First-principles data

- tetragonal titanium trialuminide [No. 139], diffusion of interstitial P, kick-out path with P replacing lattice Al, fastest axis [001]: r2SCAN+rVV10 + harmonic transition-state theory on rescaled r2SCAN geometries and vibrations (remark: not checked against measurements; most of the impurity would be trapped at vacancies, so a measured diffusivity would be lower) log10 of the diffusion coefficient in m²/s at 100 °C -25.7, log10 of the diffusion coefficient in m²/s at 400 °C -16.6, log10 of the diffusion coefficient in m²/s at 800 °C -12.5, activation energy for diffusion from the Arrhenius slope at 400 °C 1.49 eV, base-10 logarithm of the Arrhenius prefactor for diffusion in m²/s at 400 °C -5.5
- Ta2C [P-3m1], B migration by the interstitial mechanism, in the fastest direction, within the (001) plane: r2SCAN+rVV10 + harmonic transition-state theory on rescaled r2SCAN geometries and vibrations (remark: not checked against measurements; one saddle of the network is mostly a move of host atoms, with an assumed prefactor; a lower path may have been missed) log10 of the diffusion coefficient in m²/s at 100 °C -56.6, log10 of the diffusion coefficient in m²/s at 400 °C -34.0, log10 of the diffusion coefficient in m²/s at 800 °C -23.5, activation energy for diffusion from the Arrhenius slope at 400 °C 3.76 eV, base-10 logarithm of the Arrhenius prefactor for diffusion in m²/s at 400 °C -5.9
- hexagonal vanadium disilicide [No. 180], diffusion of interstitial F, least favorable direction for diffusion, contained in the (001) plane: r2SCAN+rVV10 + harmonic transition-state theory on rescaled r2SCAN geometries and vibrations (remark: not checked against measurements; most of the impurity would be trapped at vacancies, so a measured diffusivity would be lower; reaching this path from the most stable site may cost more) log10 of the diffusion coefficient in m²/s at 100 °C -14.2, log10 of the diffusion coefficient in m²/s at 400 °C -10.7, log10 of the diffusion coefficient in m²/s at 800 °C -9.2, activation energy for diffusion from the Arrhenius slope at 400 °C 0.57 eV, base-10 logarithm of the Arrhenius prefactor for diffusion in m²/s at 400 °C -6.5
- hexagonal titanium [No. 194], diffusion of interstitial He, least favorable direction for diffusion, contained in the (001) plane: RPBE + harmonic transition-state theory on rescaled r2SCAN geometries and vibrations (remark: not checked against measurements) log10 of the diffusion coefficient in m²/s at 100 °C -9.5, log10 of the diffusion coefficient in m²/s at 400 °C -7.8, log10 of the diffusion coefficient in m²/s at 800 °C -7.1, activation energy for diffusion from the Arrhenius slope at 400 °C 0.26 eV, base-10 logarithm of the Arrhenius prefactor for diffusion in m²/s at 400 °C -5.9
- tetragonal moly disilicide [No. 139], diffusion of interstitial P, P kicks out Si and occupies its site en route, direction of slowest transport, parallel to the (001) plane: RPBE + harmonic transition-state theory on rescaled r2SCAN geometries and vibrations (remark: not checked against measurements; most of the impurity would be trapped at vacancies, so a measured diffusivity would be lower) log10 of the diffusion coefficient in m²/s at 100 °C -25.3, log10 of the diffusion coefficient in m²/s at 400 °C -17.0, log10 of the diffusion coefficient in m²/s at 800 °C -13.1, activation energy for diffusion from the Arrhenius slope at 400 °C 1.38 eV, base-10 logarithm of the Arrhenius prefactor for diffusion in m²/s at 400 °C -6.7
- tetragonal dititanium nitride [No. 136], diffusion of interstitial P, ground state P_N with the N atom pushed out, slow direction lying in (001): r2SCAN+rVV10 + harmonic transition-state theory on rescaled r2SCAN geometries and vibrations (remark: not checked against measurements; the lowest interstitial has a host atom off its site, which may take a high barrier to reach; in the undisturbed crystal it would dissolve less, bind to vacancies more strongly and perhaps move faster; one saddle of the network is mostly a move of host atoms, with an assumed prefactor; a lower path may have been missed; reaching this path from the most stable site may cost more) log10 of the diffusion coefficient in m²/s at 100 °C -45.5, log10 of the diffusion coefficient in m²/s at 400 °C -28.2, log10 of the diffusion coefficient in m²/s at 800 °C -20.2, activation energy for diffusion from the Arrhenius slope at 400 °C 2.86 eV, base-10 logarithm of the Arrhenius prefactor for diffusion in m²/s at 400 °C -6.8